Simulation summary

[r2SCAN meta-GGA] In5Rh2Y (space group No. 71): interband contribution to ε_2 at 3 eV = 14, interband contribution to ε_2 at 5 eV = 8.7
[r2SCAN+rVV10] SrPaUS6 (space group P-31c): EFG tensor eigenvalue V_zz for Sr = 1.06 ×10²¹ V/m², Sr-site field-gradient asymmetry parameter = 0.00, Sr NQCC (absolute value) = 7.80 MHz, Sr NQR frequency ν_NQR (highest line) = 1.30 MHz, EFG tensor eigenvalue V_zz for S = 0.50 ×10²¹ V/m², S-site field-gradient asymmetry parameter = 0.88
[r2SCAN meta-GGA] TaK3O4 (space group No. 42): electron effective mass along [100] = 0.57 m_0, electron effective mass along c = 0.59 m_0, electron effective mass along [010] = 0.64 m_0
[r2SCAN meta-GGA] LaHfRh (space group P4/nmm): mean atoms-in-molecules (AIM) charge on La = 1.05 e, mean atoms-in-molecules (AIM) charge on Hf = 1.30 e, mean atoms-in-molecules (AIM) charge on Rh = -2.35 e